WC gives KF (Fm-3m) a calculated band gap of 6.32 eV. Measurements on KF (Fm-3m) find a band gap of 10.7 eV (rocksalt).

DFT-LDA gives a freestanding sheet of rhombohedral BN (N = 3 layers) (remark: doubtful) an ionization energy of 5.84 eV.

DFT (PBEsol) predicts that the (010) surface of Sn3Ge3SeS2Te3 (Cm) (18.6 Å film) has a mean nearest-neighbour (NN) spacing of 2.666 Å, a film thickness (nucleus to nucleus) of 16.66 Å and a minimum interatomic distance of 2.496 Å.

DFT (PBE) gives the (111) face of NiCu2 (Fm-3m) (9.3 Å slab) (remark: doubtful: it includes the strain energy of another functional's geometry) an E_surf of 1.10 J/m^2.

DFT-LDA predicts that the (100) face of TiCuAl2 (Pmn21) (8.2 Å slab) has an E_surf of 1.88 J/m^2.

DFT (PBE) predicts that the (11-20) face of TiMoNH (R3m) (7.4 Å slab) has an E_surf of 2.26 J/m^2.

DFT (PBEsol) predicts that the (110) face of FeCoNiAl (P4mm) (8.1 Å slab) has a magnetic moment of 1.07 μ_B/atom.

DFT (PBE) gives Al3PAsSb (P3m1) a calculated widest band gap in the vicinity of the Fermi level of 0.534 eV and a calculated HOMO-LUMO gap of 0.534 eV.

DFT (PBE) predicts that the (001) surface of WTiO4 (P21/c) (9.9 Å film) has a conduction band minimum below the vacuum level of 4.66 eV.

DFT (r2SCAN) gives the (11-20) surface of Ti2CN (R-3m) (6.0 Å film) an E_surf of 3.39 J/m^2.

HSE06@PBE predicts that the (100) surface of AlTaO4 (C2/m) (17.4 Å film) has a conduction band minimum below the vacuum level of 3.10 eV.

PET-OMat-S (machine-learned potential) gives ScIn3Al2N6 (Cm) a B0 of 141 GPa.

DFT (r2SCAN) gives RuIr (R-3m) an enthalpy of formation of -0.01 eV/atom.

BLYP predicts that Sn incorporated on the Si sublattice (SnSi) (next to 4 Al, 2 In and 3 Mg) in MgInAl2Si2 (Pmn21) (on 1 of 8 sublattice sites) (remark: doubtful: it includes the strain energy of another functional's geometry) has a ΔE_sub of 0.19 eV.

RPBE gives BPC2 (P2221) a hole effective mass (harmonic mean over directions) of 0.291 mₑ.

DFT (PBEsol) gives ZrTaAlC (P-3m1) a density of states within about 0.4 eV of the Fermi energy of 0.360 states/eV per atom.